Calculated properties

We ran RPBE//r2SCAN+rVV10 on the reaction O-GeH3* + NH3 → O-GeH2(NH2)* + H2 (co-reactant's ligand exchange; following O-H* + Ge2H6 → O-GeH3* + GeH4; the grafted Ge is bonded to one O of the surface; GeH3 = germyl) on α-cristobalite SiO2(101) with 4.9 single silanols per nm² (1.63 nm² cell) (remark: not checked against measurements) and found that its initial-state adsorption energy ΔE_ads (negative if energetically favourable) is -0.35 eV, its final-state energy with the by-product desorbed, referenced to the isolated reactants is -0.09 eV, its ΔE_rxn from separated reactants to products still adsorbed on the surface is -0.09 eV and its E_des of the gas-phase product is 0.01 eV.